| Formula | System | Theory | Remark | Result |
|---|---|---|---|---|
| fluorinated (10-10) facet of wurtzite-phase ZnO carrying 11.9 F per square nanometre | top Zn atom (originally bonded to 4 F and 1 O) carrying 1 acnac (the surface has 1 F fewer; acnac = 4-iminopent-2-en-2-olate), surface unit cell of 1.34 nm² | r2SCAN+rVV10 | the surface is metastable, as it has a lower form | atoms-in-molecules (AIM) Bader charge of Zn 1.35 e; Q_Bader(ligands, total) -0.39 e; outward atomic displacement of Zn 0.39 Å; length of the shortest bond between Zn and a surface atom 1.97 Å; number of remaining Zn–surface bonds 2 |
| Si0.5Ge0.5(100)-(2×1), with one H on each dimer atom, after adsorbing 4.9 HCl per nm² | removal of one surface atom as SiCl3(g), surface unit cell of 1.23 nm² | r2SCAN+rVV10 | not checked against measurements; a rebuilt layer, which a real surface needn't reach; an upper bound; one random arrangement of the alloy | ΔE_rem (minimum over sites found, any ligands supplied by the surface) 2.90 eV |
| SO2Cl2 adsorbed on α-cristobalite SiO2(101) with 4.9 single silanols per nm² | coverage 0.61 per nm², intact | RPBE-D3//r2SCAN+rVV10 | the same calculation in r2SCAN+rVV10 missed its lab check | energy of adsorption, negative when adsorption is favorable -0.37 eV |
| amorphous InGaZnO4 (cooled at 270 K/ps) | O atom (neighbours Zn at 1.96 Å (which has 2 O), Zn at 1.97 Å (4 O), In at 2.16 Å (6 O), In at 2.23 Å (5 O); 3.18 Å from the defect) at interstitial H (charge -1; as H on metal; nearest metals Zn at 1.6 Å, Ga at 2.4 Å, Ga at 2.6 Å, Zn at 3.3 Å and Zn at 3.4 Å) | DFT-r2SCAN | not checked against measurements; a learned potential made the glass; usually not the lowest form at this charge; includes a lasting rearrangement of the glass; without the cell's charged background, about 0.2 eV higher per unit of positive charge; with the core hole its sign may differ | initial-state O 1s binding energy relative to the average for oxygen in the defect-free film 0.28 eV; O 1s BE shift (initial state only, same atom, defective minus pristine) 0.72 eV |